Within harmonic transition-state theory on optB88-vdW//rev-vdW-DF2, the reaction Ru(CO)$_5$* + O* → Ru(CO)$_4$* + CO$_2$* on the Ru(0001) surface (remark: the same calculation in rev-vdW-DF2 missed its lab check on barriers; only an estimate, as no saddle converged; a reactant or product has no intact minimum) is found to have a log10 of the backward rate constant in s⁻¹ (300 °C, per site at unit coverages) of 4.2.
Within harmonic transition-state theory on RPBE//rev-vdW-DF2, the surface step cyclo[CH(SiI$_2$)CHCHCHCH]* → (Cp)* + SiI$_2$* on the Si-terminated C54-TiSi$_2$(111) surface (remark: the surface itself rearranges) is found to have a log10 of the backward rate constant in s⁻¹ (300 °C, per site at unit coverages) of 6.1.
the reaction MoF6* + Al* → MoF5* + AlF* on Mo(321) was studied in harmonic transition-state theory on rev-vdW-DF2 (remark: this method missed its lab check on barriers; only an estimate, as no saddle converged; a reactant or product has no intact minimum), where its log10 of the backward rate constant in s⁻¹ (300 °C, per site at unit coverages) equals -9.3.
the reaction Ir(CH2CHCH2)2* → Ir(CH2CHCH2)(CH2CHCH)* + H* on Al/Ir-terminated IrAl(110) was studied in harmonic transition-state theory on optB88-vdW//rev-vdW-DF2 (remark: the same calculation in rev-vdW-DF2 missed its lab check on barriers), where its log10 of the backward rate constant in s⁻¹ (300 °C, per site at unit coverages) equals 2.8.
the loss of the acac ligand from Al(acac)Cl2* yielding AlCl2* + acac* on the Al/Ni termination of NiAl(110) (acac: acetylacetonate) was studied in harmonic transition-state theory on RPBE//rev-vdW-DF2, where its log10 of the backward rate constant in s⁻¹ (300 °C, per site at unit coverages) equals 7.9 and its log10 of the reaction probability per collision from the gas (300 °C) equals -16.3.
SiFI* → SiI* + F* on the Si-terminated (10-11) surface of hexagonal MoSi$_2$ was studied in harmonic transition-state theory on rev-vdW-DF2 (remark: this method missed its lab check on barriers), where its log10 of the backward rate constant in s⁻¹ (300 °C, per site at unit coverages) equals 7.3.
Within harmonic transition-state theory on r²SCAN+rVV10//rev-vdW-DF2, RhCl(PF3)2_ads + BH2_ads → Rh(PF3)2_ads + BH2Cl_ads over Rh(211) (remark: the same calculation in rev-vdW-DF2 missed its lab check on barriers; the barrier may be far too high, as the path may not begin at the reactant's lowest pose; the path may not begin at the reactant's pose; only an estimate, as no saddle converged; the slab's lower magnetic state isn't used; further bonds break past the saddle) is found to have a log10 of the backward rate constant in s⁻¹ (300 °C, per site at unit coverages) of 7.4.
dissociation of adsorbed CO$_2$ into CO* and O* on Si-terminated TaSi$_2$(10-12) was studied in harmonic transition-state theory on RPBE//rev-vdW-DF2 (remark: the surface itself rearranges), where its log10 of the backward rate constant in s⁻¹ (300 °C, per site at unit coverages) equals -3.5.
the reaction HCl* → Cl* + H* on Sc/Si-terminated ScSi(010) (axes c < a < b) was studied in harmonic transition-state theory on optB88-vdW//rev-vdW-DF2 (remark: the same calculation in rev-vdW-DF2 missed its lab check on barriers; the program warned about an electronic state; probably too high; no saddle, as the path falls straight to the products; a reactant or product has no intact minimum), where its log10 of the backward rate constant in s⁻¹ (300 °C, per site at unit coverages) equals -7.8.
Within harmonic transition-state theory on rev-vdW-DF2, the reaction Al(C2H5)3* + RuCl4* → Al(C2H5)3Cl* + RuCl3* on Al-terminated RuAl(100) (remark: this method missed its lab check on barriers; a pose with a barely broken bond is lower; a bond is so stretched that an adsorbate may be little more than its pieces; close to its periodic image, so may depend on the cell's size; only an estimate, as no saddle converged) is found to have a log10 of the backward rate constant in s⁻¹ (300 °C, per site at unit coverages) of 8.2.
Within harmonic transition-state theory on optB88-vdW//rev-vdW-DF2, Al(CH$_3$)$_3$* + WF$_6$* → Al(CH$_3$)$_3$F* + WF$_5$* on W(110) (remark: the same calculation in rev-vdW-DF2 missed its lab check on barriers; a pose with a barely broken bond is lower; no saddle, as the path falls straight to the products; further bonds break past the saddle) is found to have a log10 of the backward rate constant in s⁻¹ (300 °C, per site at unit coverages) of -1.2.
the reaction Mo(N(CH3)2)2(NH3)* → Mo(N(CH3)2)2* + NH3* on Mo/N-terminated β-Mo2N(001) was studied in harmonic transition-state theory on RPBE//rev-vdW-DF2 (remark: the program warned about an electronic state), where its log10 of the backward rate constant in s⁻¹ (300 °C, per site at unit coverages) equals 7.1.
Within harmonic transition-state theory on optB88-vdW//rev-vdW-DF2, the reaction Si2H6* → SiH3SiH2* + H* on Co/Si-terminated CoSi2(110) (remark: the same calculation in rev-vdW-DF2 missed its lab check on barriers; a bond is so stretched that an adsorbate may be little more than its pieces; it probably has a faster way to split; no saddle was found on the path; a reactant or product has no intact minimum; further bonds break past the saddle) is found to have a log10 of the backward rate constant in s⁻¹ (300 °C, per site at unit coverages) of 2.4.
TiCpCl3 dechlorination (TiCpCl3* + AlCl2* → TiCpCl2* + AlCl3*) on the Al termination of γ-TiAl(110) was studied in harmonic transition-state theory on r²SCAN+rVV10//rev-vdW-DF2 (remark: the same calculation in rev-vdW-DF2 missed its lab check on barriers; the energy of spin polarization is rev-vdW-DF2's; the program warned about an electronic state; the saddle is only one stage's, and another may be higher; DFT didn't follow the whole path; the slab's lower magnetic state isn't used), where its log10 of the backward rate constant in s⁻¹ (300 °C, per site at unit coverages) equals 2.6.
dissociation of adsorbed SiF$_3$N(CH$_3$)$_2$ into SiF$_2$N(CH$_3$)$_2$* and F* on Si-terminated NbSi$_2$(10-12) was studied in harmonic transition-state theory on RPBE//rev-vdW-DF2 (remark: the saddle has no imaginary mode on a rigid slab; the surface itself rearranges; DFT didn't follow the whole path), where its log10 of the backward rate constant in s⁻¹ (300 °C, per site at unit coverages) equals 0.5 and its log10 of the reaction probability per collision from the gas (300 °C) equals -16.7.
the reaction cyclo[C(CH3)(SiCl)CHCHCHCH]* → (MeCp)* + SiCl* on Si-terminated PtSi(011) (axes b < a < c) was studied in harmonic transition-state theory on r²SCAN+rVV10//rev-vdW-DF2 (remark: the same calculation in rev-vdW-DF2 missed its lab check on barriers; no saddle, as the path falls straight to the products), where its log10 of the backward rate constant in s⁻¹ (300 °C, per site at unit coverages) equals 5.6.
Within harmonic transition-state theory on RPBE//rev-vdW-DF2, the reaction CH$_3$N(CH$_3$)CH$_2$C(CH$_3$)O* + O* → CH$_3$N(CH$_3$)CH$_2$C(CH$_2$)O* + OH* on the Cu(111) surface is found to have a log10 of the backward rate constant in s⁻¹ (300 °C, per site at unit coverages) of 11.2.
the reaction SiF3N(CH3)2* → N(CH3)2* + SiF3* on Ni/Si-terminated NiSi(111) was studied in harmonic transition-state theory on RPBE//rev-vdW-DF2, where its log10 of the backward rate constant in s⁻¹ (300 °C, per site at unit coverages) equals -1.3 and its log10 of the reaction probability per collision from the gas (300 °C) equals -12.6.
H transfer to the surface, SiH$_3$OC(CH$_3$)(CHC(CH$_3$)(O))* → SiH$_2$OC(CH$_3$)(CHC(CH$_3$)(O))* + H*, on Co(0001) was studied in harmonic transition-state theory on RPBE//rev-vdW-DF2 (remark: the path may rise further; it probably has a faster way to split; only an estimate, as no saddle converged; further bonds break past the saddle), where its log10 of the backward rate constant in s⁻¹ (300 °C, per site at unit coverages) equals 0.6 and its log10 of the reaction probability per collision from the gas (300 °C) equals -11.3.
the reaction CH3C* → CH3* + C* on Si-terminated TiSi(210) (axes b < c < a) was studied in harmonic transition-state theory on rev-vdW-DF2 (remark: this method missed its lab check on barriers; the surface itself rearranges), where its log10 of the backward rate constant in s⁻¹ (300 °C, per site at unit coverages) equals 3.2.
Within harmonic transition-state theory on r²SCAN+rVV10//rev-vdW-DF2, dissociation of adsorbed MoCl$_5$ into MoCl$_4$* and Cl* on Si-terminated Mo$_5$Si$_3$(110) (remark: the same calculation in rev-vdW-DF2 missed its lab check on barriers; a bond is so stretched that an adsorbate may be little more than its pieces; it probably has a faster way to split) is found to have a log10 of the backward rate constant in s⁻¹ (300 °C, per site at unit coverages) of 1.1.
AlBr* dissociation to Al* and Br* on Al-terminated Al$_3$Ta(110) was studied in harmonic transition-state theory on optB88-vdW//rev-vdW-DF2 (remark: the same calculation in rev-vdW-DF2 missed its lab check on barriers; the saddle is mainly another motion than the bond's breaking), where its log10 of the backward rate constant in s⁻¹ (300 °C, per site at unit coverages) equals 8.5 and its log10 of the reaction probability per collision from the gas (300 °C) equals 0.0.
the bond-breaking step that turns adsorbed AlH(CH$_3$) into adsorbed Al(CH$_3$) plus hydrogen adatom on Al/Co-terminated CoAl(110) was studied in harmonic transition-state theory on rev-vdW-DF2 (remark: this method missed its lab check on barriers), where its log10 of the backward rate constant in s⁻¹ (300 °C, per site at unit coverages) equals 11.8.
Within harmonic transition-state theory on RPBE//rev-vdW-DF2, the bond-breaking step that turns adsorbed CH$_3$CH$_2$CH$_2$CH$_3$ into adsorbed CH$_3$CH$_2$CH$_2$CH$_2$ plus hydrogen adatom on Co/Si-terminated CoSi(100) (remark: the barrier may be too low, as DFT didn't follow the whole path) is found to have a log10 of the backward rate constant in s⁻¹ (300 °C, per site at unit coverages) of 9.2 and a log10 of the reaction probability per collision from the gas (300 °C) of -12.6.
the reaction Al(N(CH3)2)Cl* → AlCl* + N(CH3)2* on Al-terminated θ-CuAl2(001) was studied in harmonic transition-state theory on r²SCAN+rVV10//rev-vdW-DF2 (remark: the same calculation in rev-vdW-DF2 missed its lab check on barriers; the surface itself rearranges; a lower minimum than the products' lies just after the saddle), where its log10 of the backward rate constant in s⁻¹ (300 °C, per site at unit coverages) equals 8.2.
the reaction WCl5* → WCl4* + Cl* on Si-terminated tetragonal WSi2(112) precovered with 14.5 Si per nm² (1.24 nm² cell) was studied in harmonic transition-state theory on rev-vdW-DF2 (remark: this method missed its lab check on clean surfaces' barriers; the surface itself rearranges; an adsorbed state may be short-lived; the search may have missed a lower arrangement of the layer), where its log10 of the backward rate constant in s⁻¹ (300 °C, per site at unit coverages) equals 3.7.
Within harmonic transition-state theory on rev-vdW-DF2, the reaction N2H4* + F* → NH2NH* + HF* on Ir(111) (remark: this method missed its lab check on barriers) is found to have a log10 of the backward rate constant in s⁻¹ (300 °C, per site at unit coverages) of 9.1.